First-principles data

1. Sc2I3Br (C2/m): r²SCAN+rVV10 electron mass within layers 1.4 m_e, electron density of states mass 3.9 m_e, effective density of conduction states at 300 K 1.9e+20 per cm³, distance to the next conduction band of its spin 0.06 eV, distance to the conduction bottom of the other spin 0.08 eV, hole mass 2.2 m_e
2. Sc-Rh-Ga compound Sc2RhGa2 (C2/m, no. 12): DFT-r2SCAN unscreened plasma energy of free electrons 3.78 eV, least unscreened plasma energy over polarisations 1.79 eV, lowest plasmon 14.52 eV, plasmonic quality −ε1/ε2 at 633 nm 0.25, sunlight absorbed by an opaque piece 42 %, daylight through a 10 nm film 31 %
3. Pa3TeBr7 (P3m1): r²SCAN+rVV10 energy of formation -1.45 eV per atom
4. ordered ZnIn0.5Al0.5 (R-3m, no. 166): DFT-r2SCAN mean Bader charge (Zn) -0.42 e, mean Bader charge (In) 0.02 e, mean Bader charge (Al) 0.82 e
5. Cs3SrCr2Cl9 (cesium strontium chromium chloride) (C2, no. 5): r²SCAN+U+rVV10 shifted to the HSE06 gap calculated onset above band gap 0.02 eV, onset of direct absorption at 10 per μm 3.06 eV, direct absorption at 589 nm 0.00 per μm, efficiency of an ideal solar cell 0.5 μm thick by direct absorption 12.5 %
6. SrAlF5 (strontium aluminum fluoride) (C2/c, no. 15): DFT-r2SCAN electron mass (at 4° from c) 0.55 m_e, electron mass (along b) 0.57 m_e, electron mass (at 4° from the normal to the bc plane) 0.58 m_e
7. Au2SeCl2 (P-1, no. 2): r²SCAN+rVV10 electrons per atom (filled shells, Au 5d) 9.4, band centre from the valence band top (filled shells, Au 5d) -4.00 eV, electrons per atom (filled shells, Se 4p) 4.2, band centre from the valence band top (filled shells, Se 4p) -4.35 eV, electrons per atom (filled shells, Cl 3p) 5.4, band centre from the valence band top (filled shells, Cl 3p) -3.35 eV
8. SmCo3P2 (Pmmn): DFT-r2SCAN mean Bader charge (Sm) 1.54 e, mean Bader charge (Co) 0.03 e, mean Bader charge (P) -0.82 e